Computed values

1. gadolinium bismuth fluoride (GdBiF6) [Amm2]: r2SCAN + spin-orbit coupling MAE density 0.22 MJ/m³, magnetic anisotropy energy (MAE) 0.14 meV per magnetic atom
2. intermetallic TaNi14Zn [P4/mmm]: r2SCAN + spin-orbit coupling MAE density 0.24 MJ/m³, magnetic anisotropy energy (MAE) 0.023 meV per magnetic atom, magnetocrystalline anisotropy field μ₀H_A 1.3 T, κ (magnetic hardness) 1.18, theoretical (BH)_max 44 kJ/m³
3. intermetallic Ti6NbCo5 [Immm]: r2SCAN + spin-orbit coupling MAE density 0.0083 MJ/m³, magnetic anisotropy energy (MAE) 0.0017 meV per magnetic atom
4. lanthanum iron boride (LaFe2B6) [Immm]: r2SCAN + spin-orbit coupling MAE density 0.33 MJ/m³, magnetic anisotropy energy (MAE) 0.086 meV per magnetic atom
5. iron vanadium silicide (Fe2VSi) [Fm-3m]: r2SCAN + spin-orbit coupling MAE density -0.96 MJ/m³, magnetic anisotropy energy (MAE) -0.13 meV per magnetic atom
6. intermetallic Ti3CrRu4 [P4/mmm]: r2SCAN + spin-orbit coupling MAE density 0.38 MJ/m³, magnetic anisotropy energy (MAE) 0.27 meV per magnetic atom
7. intermetallic Fe2PdAu [P4/mmm]: r2SCAN + spin-orbit coupling MAE density 2.12 MJ/m³, magnetic anisotropy energy (MAE) 0.38 meV per magnetic atom, magnetocrystalline anisotropy field μ₀H_A 3.9 T, κ (magnetic hardness) 1.20, theoretical (BH)_max 367 kJ/m³
8. CrMnB [C2/c]: r2SCAN + spin-orbit coupling MAE density 0.32 MJ/m³, magnetic anisotropy energy (MAE) 0.028 meV per magnetic atom
9. molybdenum chromium boride (Mo3CrB4) [Amm2]: r2SCAN + spin-orbit coupling MAE density 0.031 MJ/m³, magnetic anisotropy energy (MAE) 0.016 meV per magnetic atom
10. MgZr2Fe [P4/mmm]: r2SCAN + spin-orbit coupling MAE density 0.13 MJ/m³, magnetic anisotropy energy (MAE) 0.062 meV per magnetic atom
11. intermetallic VCo5 [Cmmm]: r2SCAN + spin-orbit coupling MAE density 0.20 MJ/m³, magnetic anisotropy energy (MAE) 0.014 meV per magnetic atom, magnetocrystalline anisotropy field μ₀H_A 0.44 T, κ (magnetic hardness) 0.44, theoretical (BH)_max 241 kJ/m³
12. nickel gallium germanide (Ni12Ga3Ge) [P4/mmm]: r2SCAN + spin-orbit coupling MAE density 0.019 MJ/m³, magnetic anisotropy energy (MAE) 0.0018 meV per magnetic atom